DFT results

- Rh3Ni4 (C2/m): mBEEF (remark: doubtful: it includes the strain energy of another functional's geometry) ΔEf 0.07 eV/atom
- monoclinic C7H6Bi2 (P21, monoclinic): r2SCAN+D3(BJ) ΔEf 0.20 eV/atom